Calculated properties

[rev-vdW-DF2] ordered TiSi0.5Ge0.5 (Pmmm, no. 47), (001) plane strained biaxially by +1%: volume per atom = 15.3 Å3/atom
[PBE] AlLaK2Te4 (C2/m, no. 12) (remark: doubtful: the gap is so narrow that the bands may be inverted): conduction-band effective mass = 0.13 m₀